DFT results

- orthorhombic PtPd2Cs2Se4 (Fmmm), -1.5% biaxial strain in the (010) plane: DFT-PBEsol lowest optical phonon at the zone centre (negative if imaginary) 44.01 cm⁻¹
- hexagonal Nb4GeC2Sb (P-6m2): DFT-PBEsol lowest optical phonon at the zone centre (negative if imaginary) 90.67 cm⁻¹, resistivity from phonons at 300 K (in the basal plane) 24.01 μΩ cm, resistivity from phonons at 300 K (along c) 26.80 μΩ cm, electron-phonon coupling constant λ 0.543, electrons' mean free path at 300 K 5.132 nm
- orthorhombic WTiTa (Imma): DFT-PBEsol lowest optical phonon at the zone centre (negative if imaginary) 109.4 cm⁻¹, electron-phonon coupling constant λ 0.447, electrons' mean free path at 300 K 3.201 nm
- fluorite-type In2Au, +1% biaxial strain in the (110) plane: MACE-MPA-0 (machine-learned potential) lowest optical phonon at the zone centre (negative if imaginary) 101.7 cm⁻¹
- tetragonal Al3AsSb2 (I-4m2): DFT-PBEsol lowest optical phonon at the zone centre (negative if imaginary) 59.62 cm⁻¹
- orthorhombic Ca2RbCl5 (Immm), +1.2% shear strain between [010] and [100]: DFT-HSE06 lowest optical phonon at the zone centre (negative if imaginary) 33.33 cm⁻¹
- cubic PbPt2Sc (Fm-3m), on the lattice of ScCo2Pb: DFT-r2SCAN lowest optical phonon at the zone centre (negative if imaginary) 94.71 cm⁻¹
- cubic TiK3NaS4 (P-43m), on the lattice of NaAg3TiS4: DFT-PBEsol lowest optical phonon at the zone centre (negative if imaginary) -165.0 cm⁻¹, birefringence (extraordinary less ordinary index) 0.000
- rhombohedral Zn4CdTe5 (R3m): DFT-r2SCAN lowest optical phonon at the zone centre (negative if imaginary) 26.53 cm⁻¹, mean electronic relative permittivity 7.740, long-wavelength refractive index (mean over directions) 2.782
- L12 Ni3Sn (Pm-3m): DFT-HSE06 lowest optical phonon at the zone centre (negative if imaginary) 144.2 cm⁻¹
- cubic Cu3SbS4 (P-43m), on the lattice of Cu3AsS4: DFT-PBEsol lowest optical phonon at the zone centre (negative if imaginary) 59.66 cm⁻¹
- orthorhombic Co4W2NbZrTa4 (Amm2): DFT-r2SCAN lowest optical phonon at the zone centre (negative if imaginary) 80.97 cm⁻¹
- trigonal Ba2H3Br (P-3m1), +1.5% shear strain between [11-20] and [1-100]: DFT-PBEsol lowest optical phonon at the zone centre (negative if imaginary) 69.74 cm⁻¹, mean electronic relative permittivity 4.566, long-wavelength refractive index (mean over directions) 2.137
- trigonal Ca4B2O6BrCl (P3m1): r2SCAN+D3(BJ)-ATM lowest optical phonon at the zone centre (negative if imaginary) -112.7 cm⁻¹, mean electronic relative permittivity 2.997, long-wavelength refractive index (mean over directions) 1.731, birefringence (extraordinary less ordinary index) -0.033
- tetragonal ZrAlNaO4 (I-4): DFT-PBEsol lowest optical phonon at the zone centre (negative if imaginary) 128.3 cm⁻¹
- tetragonal Ba2SeH2 (I4/mmm): DFT-r2SCAN lowest optical phonon at the zone centre (negative if imaginary) 72.02 cm⁻¹, mean electronic relative permittivity 4.705, long-wavelength refractive index (mean over directions) 2.169, birefringence (extraordinary less ordinary index) -0.004